First-principles data

Task: estimate the RPBE on r2SCAN geometries result for a Ga-on-Ta substitution in TaC [Fm-3m] (element-rich limits at μ$_i$ = μ$_i$(pure element) or where a vacancy formation energy reaches zero, other compounds neglected) (remark: not checked against measurements).
Answer: solution energy (Ta-rich, Ga from bulk Ga) 2.88 eV and solution energy (C-rich, Ga from bulk Ga) 2.46 eV

Task: estimate the HSE06 on r2SCAN geometries result for Si$_3$Ge (P-4m2) doped with bismuth to 3.8×10²⁰ cm⁻³ (3.12% of the germanium sites) (ordered alloy, periodic dopants in charge state q = 0, undoped lattice parameters from r2SCAN, w/o SOC) (remark: not checked against measurements; the sampled k-points may miss some valleys).
Answer: Fermi level above the conduction band edge (undoped host with as many electrons in jellium) 0.301 eV